Simulation summary

Compound	Space group	Functional	Remark	Bulk modulus [GPa]	measured
monoclinic Hf1 S8 Ti2 Zr1	P2	SevenNet-l3i5 (machine-learned potential)	-	76	-
BaSr2Ca3Hg4	Pm	MACE-MPA-0 (machine-learned potential)	-	25	-
orthorhombic As3 Ga2 In2 P1	Pmm2	PBEsol	doubtful: the smearing may have much effect on the result	60	-
monoclinic Ge4 Hf1 O16 Si2 Sn1	C2/m	MACE-MPA-0 (machine-learned potential)	-	215	-
cubic perovskite SrTiO₃	-	rigid-ion Morse (force field)	-	169	bulk modulus = 176 GPa
orthorhombic Al3 Ni1 Pt1 Rh1	Amm2	MACE-MPA-0 (machine-learned potential)	-	184	-
monoclinic O5 Pd1 Se2	C2/c	rVV10	-	28	-
tetragonal Co3 Rh3 Ti2	P-4m2	PET-OMat-S (machine-learned potential)	-	188	-